In2Ga3PSb4 [R3m] (-1% biaxial strain in the (10-10) plane) was studied in WC, where its E(ε) − E(0) equals 1.740 meV per atom and its direction-averaged in-plane stress σip (positive for tension) equals -0.957 GPa.

Within HSE06@PBE, K2SnGeBr6 [Pm, monoclinic] (with the lattice vectors of K2SnGeCl6) is found to have a calculated Eg^dir of 3.248 eV.

Within MACE-MPA-0 (machine-learned potential), MgCuO2 [P4mm, tetragonal] (remark: doubtful: it includes the strain energy of another functional's geometry) is found to have a formation energy per atom of -1.48 eV per atom.

Within PBEsol, Fe2HF [P-4m2] (at 6 GPa) is found to have an average DOS within approximately ±0.2 eV of the Fermi level of 0.695 states/eV per atom, a Fermi velocity averaged over the Fermi surface of 2.460 10⁵ m/s, a spin polarization near the Fermi level of -78.12 % and a maximum site-projected spin moment of 2.671 μ_B.